Simulation summary

[vdW-DF-C09] α-SnO, sheet, 3L: EA = 3.75 eV; vs experimental value: SnO (P4/nmm): electron affinity = 3.8 eV (printed film about 4 nm thick, UPS)
[DFT (PBE)] FeCoNi₄B₆ (Cm): density of states N(E) averaged over approximately EF ± 0.4 eV = 0.401 states/eV per atom, DOS spin polarization near EF = -4.63 %, largest local spin magnetic moment μ_spin = 0.698 Bohr magnetons, formation energy referenced to the C2/m phases of CoNi₂B₃ and FeNi₂B₃ = -2.208 meV atom⁻¹
[PBE+D3(BJ)] ordered ZrSe₁.₅Te₀.₅ (Cm): a-axis lattice constant = 14.06 Å, lattice parameter b = 3.759 Å, c-axis lattice parameter = 6.538 Å, ρ_calc = 5.928 g/cc, mean nearest-neighbour distance = 2.712 Å, conventional unit-cell parameter β = 117.5 deg
[DFT (PBE)] ordered Mg₀.₅Zn₀.₅Se (112̄0) (P3m1), d_slab = 10.4 Å: ionization potential (IP) = 5.90 eV
[r2SCAN meta-GGA] MgCu (P4mm), (110) surface, 4.4 Å film (remark: doubtful): density of states N(E) averaged over approximately EF ± 0.2 eV = 0.416 states/eV per atom
[optB88-vdW] Sn₂Pt₂S₇Se (Cm), sheet, layer number N = 1: conduction-band effective mass = 0.60 m₀
[PET-OMAD-S (machine-learned potential)] AgCu6 (C2/m), (001) surface, 5.7 Å film: specific surface energy = 2.08 J m⁻²
[SevenNet-l3i5 (machine-learned potential)] ilmenite-type MgSnO₃: enthalpy of formation = -2.08 eV atom⁻¹